First-principles data

| Crystal | Symmetry | System | Theory | Remark | Result |
|---|---|---|---|---|---|
| trigonal IrRbPoO$_6$ | P312 | - | PBEsol | without LO-TO splitting | maximum zone-center phonon frequency (no LO-TO splitting) 658 cm^-1 |
| tetragonal ZnPd$_5$Hf | P4/mmm | neutral point defect Zn$_{\mathrm{Hf}}$, supercell size: 28 atoms, reference: pure elements | PBEsol | - | E$_{form}$ 2.79 eV |
| orthorhombic PtNaCsAs$_2$(100) slab | Cmcm | slab thickness = 6.8 Å | PBEsol | - | calculated VBM–CBM gap 0.25 eV |
| Nb2Ni3Si | P63/mmc | (10-10) surface, 12.5 Å film | LDA | - | work function φ 4.40 eV |
| tetragonal CoTaZrSi$_2$(100) slab | I-4m2 | slab thickness = 5.7 Å | PBEsol | - | magnetic moment 0.00 μB per atom |
| tetragonal GaV$_5$Ge$_2$(101) slab | I4/mcm | slab thickness = 8.5 Å | r2SCAN | - | average nearest-neighbour interatomic distance 2.469 angstrom; film thickness (nucleus to nucleus) 7.037 angstrom; closest atom–atom distance 2.371 angstrom |
| Hf3Zr3AuSb2 | P-62m | - | PBEsol | - | formation energy from the elements -0.61 eV per atom |
| orthorhombic PdYGe$_2$(001) slab | Cmcm | slab thickness = 8.5 Å | PBEsol | - | DOS near E$_F$ (about ±0.2 eV) 0.474 states/eV per atom |
| β-magnesium molybdate | - | point defect Ni$_{\mathrm{Mo}}$ (site 2 of 2), sublattice concentration 1/4 | AM05 | - | total magnetization of the cell 4 μB; maximum spin magnetic moment on a single atom 1.130 μB |
| orthorhombic AlCu$_2$(001) slab | Cmcm | slab thickness = 8.5 Å | PBEsol | - | calculated VBM–CBM gap 0.00 eV |
| orthorhombic AgScTe$_2$O$_8$(010) slab | Cmmm | slab thickness = 10.7 Å | HSE06 | - | electron affinity 5.55 eV |
| CrBr2 | P42/mnm | (001) surface, 3.7 Å film | vdW-DF2 | - | ionization potential 5.59 eV |